Calculations on Ga5Sb3PAs (P1) with GGA-PBE yield a Ga5P4As–Ga5Sb4As mixing energy (I-4 endmembers as reference) of 18.00 meV per atom.